Calculated properties

When ZnGe4O9 (space group C2) is calculated with HSE06, the m_e* is 0.31 mₑ. When WMoS3Se (space group P3m1) (at 1 GPa) is calculated with r2SCAN+D3(BJ), the volumetric change is -1.972 %. When V2TiSiC4 (space group P3m1) (+1.5% uniaxial strain along [0001]) is calculated with PBEsol, the electronic DOS in a window of about ±0.2 eV centered on the Fermi energy is 0.537 states/eV per atom, the energy relative to the unstrained structure is 1.867 meV/atom and the axial stress under uniaxial loading (tensile positive) is 3.503 GPa. When CaHg3F8 (space group Pm-3m) is calculated with LDA (remark: doubtful: it includes the strain energy of another functional's geometry), the formation energy is -2.21 eV per atom. We ran r2SCAN0 on dicalcium aluminate (space group #46) and found that its calculated VBM–CBM gap is 6.53 eV. We ran B3LYP on VRbI3 (space group #194) (remark: not the ground state) and found that its calculated VBM–CBM gap is 3.62 eV. We ran EAM (force field) on TiTaCu2 (space group P-6m2) (remark: without LO-TO splitting) and found that its maximum zone-center phonon frequency (no LO-TO splitting) is 264 1/cm. We ran r²SCAN on Cu6WTi2 (space group #191) and found that its formation energy is 0.01 eV per atom.